According to r2SCAN+rVV10, the neutral W vacancy (site 1 of 3) in ordered W0.75Mo0.25Ge0.25Si1.75 (No. 8) (36-atom host supercell) has a density of states N(E) averaged over approximately EF ± 0.4 eV of 0.133 states/eV per atom.
At the r2SCAN level, the (110) surface of β-SiC (film thickness: 13.9 Å, termination: H) (remark: doubtful: it includes the strain energy of another functional's geometry) shows a surface energy γ relative to the bulk crystal and gas-phase H2 of -0.031 J m⁻².
At the PBE level, the (11-20) surface of TaVC2 (No. 166) (film thickness 4.6 Å) shows a density of states N(E) averaged over approximately EF ± 0.2 eV of 0.615 states/eV per atom.
According to PBE, the neutral P vacancy (next to 3 Al and 1 Ga) in InGa2Al3P6 (No. 157) (36-atom simulation cell, with respect to the elemental phases) has an E_f of 4.13 eV.